Simulation summary

| compound | case | functional | length of the shortest adsorbate-to-surface In-S bond [Å] | largest In-C bond length change upon adsorption [Å] |
|---|---|---|---|---|
| InMe3 adsorbed on bare zinc-blende ZnS(110) | coverage 0.82 per nm², intact | r²SCAN+rVV10 | 2.78 | 0.034 |